Computed values

Within r2SCAN meta-GGA, YCuF6 [No. 166] is found to have a largest spin moment on one atom of 1.159 μB.